DFT results

At the r²SCAN+rVV10 level, Pb3Sn2Se4Te in R3m shows a calculated min. direct gap of 0.352 eV.

According to hybrid DFT (HSE06), the CaFePN(100) surface in P4/nmm (3.6 Å slab) (remark: doubtful) has an E_vac − EF of 3.30 eV.

According to hybrid DFT (HSE06), Co at the Pt position (Co_Pt) (site 4 of 4) in ScFe2Pt9 in P4/mmm (11.1% Co-doped) (remark: not the ground state) has an average DOS within approximately ±0.4 eV of the Fermi level of 0.299 states/eV per atom, an electron spin polarization in an energy window around EF of -11.36 %, a net spin magnetization integrated over the cell of 12.42 Bohr magnetons and a maximum atom-resolved spin moment of 3.873 Bohr magnetons.

At the DFT (r2SCAN) level, ScZr7 in Immm shows a mean atomic volume of 23.5 Å³/atom.

According to rVV10, ZrI2Cl in Amm2 has an enthalpy of formation of -1.51 eV atom⁻¹.

At the HSE03 level, the (100) surface of BaMnP in P4/nmm (7.5 Å film) (remark: doubtful: it includes the strain energy of another functional's geometry) shows a specific surface energy of 0.68 J/m2.

According to r²SCAN+rVV10, the LaZnNiGe2(100) surface in I-4m2 (8.3 Å slab) has a calculated bandgap of 0.00 eV.

According to DFT (r2SCAN), Sc4AuSeS2 in P2/m has a unit-cell parameter a of 6.535 Å, a lattice parameter b of 3.707 Å and a lattice constant c of 6.707 Å.